With HSE06, we obtain for Np4SO3 (space group Pm-3m, no. 221) (remark: doubtful: it includes the strain energy of another functional's geometry) an energy of mixing from NpS and NpO in the Fm-3m structure of 128.8 meV/atom.
Calculations on Np4S3O (space group Pm-3m, no. 221) with PBEsol (remark: doubtful: the cell and its end members may not have kept one structure) yield an energy of mixing from NpS and NpO in the Fm-3m structure of 139.9 meV/atom.